Computed values

ordered InSb0.5P0.5 (I-42d, #122) was studied in derived from AMSET without the carriers' screening of phonons (r2SCAN's bands fitted to HSE06's, with spin-orbit coupling), and from the phonons' Boltzmann equation (r2SCAN+rVV10), where its peak figure of merit with electrons at 300 K for the calculated lattice equals 0.02.

LaIr4Sn3Sb9 (R3) (temperature: 300, bands: hse06, carriers: electrons, doping: 19) was studied in derived from AMSET without the carriers' screening of phonons (r2SCAN's bands fitted to HSE06's, with spin-orbit coupling), and from the phonons' Boltzmann equation (r2SCAN+rVV10), where its peak figure of merit with electrons at 300 K for the calculated lattice equals 0.32.

Within derived from AMSET without the carriers' screening of phonons (r2SCAN's bands fitted to HSE06's, with spin-orbit coupling), and from the phonons' Boltzmann equation (r2SCAN+rVV10), KTl3Te2SeS (P2_1, #4) (temperature: 300, bands: hse06, carriers: electrons, doping: 19) is found to have a peak figure of merit with electrons at 300 K for the calculated lattice of 0.38.

Within derived from AMSET without the carriers' screening of phonons (r2SCAN's bands fitted to HSE06's, with spin-orbit coupling), and from the phonons' Boltzmann equation (r2SCAN), BaSnGeSbAs (P4_2, #77) (temperature: 300, bands: hse06, carriers: electrons, doping: 19) is found to have a peak figure of merit with electrons at 300 K for the calculated lattice of 0.67.

NaInSn3Ge2 (sodium indium tin germanide) (P2_12_12, #18) (temperature: 300) was studied in derived from AMSET without the carriers' screening of phonons (r2SCAN's bands fitted to HSE06's, with spin-orbit coupling), and from the phonons' Boltzmann equation (r2SCAN), where its peak figure of merit with electrons at 300 K for the calculated lattice equals 0.53.

Te3S (P3_121, #152) (temperature: 300) was studied in derived from AMSET without the carriers' screening of phonons (r2SCAN's bands fitted to HSE06's, with spin-orbit coupling), and from the phonons' Boltzmann equation (r2SCAN+rVV10), where its peak figure of merit with electrons at 300 K for the calculated lattice equals 0.35.

Cu2HgSiTeS3 (Cm, #8) was studied in derived from AMSET without the carriers' screening of phonons (r2SCAN's bands fitted to HSE06's, with spin-orbit coupling), and from the phonons' Boltzmann equation (r2SCAN), where its peak figure of merit with electrons at 300 K for the calculated lattice equals 0.12.

Cu3TiTe3I (R3m) (temperature: 300, bands: hse06, carriers: electrons, doping: 19) was studied in derived from AMSET without the carriers' screening of phonons (r2SCAN's bands fitted to HSE06's, with spin-orbit coupling), and from the phonons' Boltzmann equation (r2SCAN+rVV10), where its peak figure of merit with electrons at 300 K for the calculated lattice equals 0.15.